## VC in P6_3/mmc, no. 194, initially NiAs-type
PET-MAD-S 1.6 (machine-learned potential) results
enthalpy of formation: -0.4 eV per atom
lab value: VC (NaCl type, Fm-3m): formation enthalpy = -102.6 kJ/mol

## Al8As7Sb in Pm, no. 6, +2.4% uniaxial deformation along [010]
PBEsol results
volume per atom: 24 Å^3/atom